Simulation summary

the gas-phase dissociative electron attachment e⁻ + CFClBr → CClBr + F⁻ by ωB97M-V//ωB97X-D3(BJ) (remark: not checked against measurements) → thermochemical threshold energy at 0 K 0.86 eV
methylated amorphous SiO2 (a model of SiOCH), with 2.8 Si-CH3 and 1.4 OH per nm², Ge2H6 adsorbed, 1.45 nm² cell, gas at 10 Pa by transition-state theory on optB88-vdW//r2SCAN+rVV10 (remark: not checked against measurements; one patch of a glass that a learned potential made; the slab may have a lower form) → log10 of the equilibrium fractional coverage by the intact molecule, ignoring reactions (250 °C) -6.6
amorphous InGaZnO4 (cooled at 3 K/ps), O atom (bonded to 1 In, 1 Ga and 2 Zn; 3.16 Å from the defect) at an O vacancy (charge 0; the missing O was bonded to 2 In, 1 Ga and 1 Zn; nearest metals Ga at 1.5 Å, Zn at 1.8 Å, In at 2.0 Å, In at 2.5 Å and Zn at 3.3 Å) by r2SCAN meta-GGA (remark: not checked against measurements; a learned potential made the glass; with the core hole its sign may differ) → initial-state O 1s binding-energy shift (relative to its element's mean in the defect-free film) -0.23 eV, initial-state O 1s binding-energy shift (relative to the same atom without the defect) -0.10 eV
antipolar orthorhombic (Pbca) ZrO2 doped with 3.12 cat.% Sr, charge-compensated by oxygen vacancies on 1.56% of the O sites, in-plane cell vectors of the polar phase's (111) plane scaled by -2% biaxial strain, own orientation of lowest energy, one special quasi-random Zr31SrO63 cell by r2SCAN+rVV10 (remark: not checked against measurements) → energy relative to the polar Pca21 film -22.2 meV per formula unit
bare Mo(110), Mo(C6H6)2 adsorbed on a full inhibitor layer of acetylacetone (enol) (bound by Hacac → C5H7O2* + ½ H2; 3.3 per nm²), less one molecule per cell,, 1.54 nm² cell by r2SCAN+rVV10 (remark: not checked against measurements; a structure isn't fully relaxed) → molecular adsorption energy (negative if bound) -0.81 eV
wurtzite AlN (P63mc), aluminum self-interstitial (Al(i)), charge +2, spin 1/2, about C3v symmetry, nucleus: N with 4 Al at 1.88 to 1.90 Å, 2.71 Å from the atom with the most spin, mean of 3 alike by r2SCAN on HSE06 geometries (remark: this charge is never the stable one; the sign means little, as η is near 1) → quadrupole coupling eQVzz/h of ¹⁴N 0.20 MHz
bare wurtzite ZnO(10-10), ordered monolayer of the thiol C8H18S (R-SH → RS* + H*, R = octyl, H* on a surface anion), 4.47 molecules per nm², 3 per cell by rev-vdW-DF2 (remark: this kind of calculation missed its lab check; such tilts were far too large) → mean tilt of the tails from the surface normal 35 degrees
alpha-Al2O3, sulfur incorporated on the oxygen sublattice (S(O)), under the most favourable growth conditions for the dopant, Δμ_S = 0 eV and Δμ_O = -3.44 eV relative to the elemental phases by r2SCAN with HSE06 band edges (remark: not checked against measurements) → formation energy with Fermi level at valence band top (charge +2) -0.06 eV, formation energy with Fermi level at valence band top (charge +1) 1.59 eV, formation energy with Fermi level at valence band top (charge 0) 3.59 eV, formation energy with Fermi level in mid gap 3.59 eV